1. HfO2 (Pca21), Sr on Hf's site, charge -1, spin 1/2, about C1 symmetry, nucleus: Hf with 7 O at 2.01 to 2.32 Å, 2.08 Å from the atom with the most spin: DD-PBE0 on HSE06 geometries (remark: this charge is never the stable one; the electron may be partly the host's own; the isotropic part lacks core polarization) A_iso(¹⁷⁷Hf) -23.3 MHz, dipolar ¹⁷⁷Hf hyperfine coupling constant T (A∥ = a_iso + 2T) -0.93 MHz